When a vacancy of W in 2H-WSe2 [P63/mmc] (net spin 2 μB at charge 0 and 3 μB at charge -1, in a metastable form at charge 0) is calculated with HISS (remark: the spin is unsure; the carrier changes its orbital on the way; such barriers missed their lab check, and real ones can be far lower), the hole capture barrier from Marcus theory (initial charge state -1) is 0.24 eV.
We ran HISS on the Fe-C pair (Fe_i–C_Si) in c-Si (spin-polarized, total moment 3 μB at charge state +1 and 2 μB at charge state 0, not the lowest-energy structure but a metastable one at charge state 0) (remark: the pair isn't bound at some charges; such barriers missed their lab check, and real ones can be far lower) and found that its non-radiative electron-capture barrier by Marcus theory, starting from charge state +1 is 0.00 eV.
When Ag on Hf's site in HfZrO4 [Pc] (net spin 1 μB at charge 0 and 0 μB at charge -1) is calculated with HISS (remark: the host also self-traps holes; such barriers missed their lab check, and real ones can be far lower), the hole capture barrier from Marcus theory (initial charge state -1) is 0.02 eV.
We ran DD-r2SCAN on Mg on Ga's site next to a vacancy of Ga in beta-Ga2O3 [C2/m] (on the Ga site with 4 O neighbours at a mean 1.84 Å and the Ga site with 6 O neighbours at a mean 2.00 Å, net spin 1 μB at charge +1 and 2 μB at charge 0, in a metastable form at charge +1 and 0) (remark: the same atoms are lower as another defect; may be a broken-symmetry spin state; one charge is never the lowest (negative U); the pair isn't bound at some charges; the host also self-traps holes; such barriers missed their lab check, and real ones can be far lower) and found that its hole capture barrier from Marcus theory (initial charge state 0) is 0.07 eV.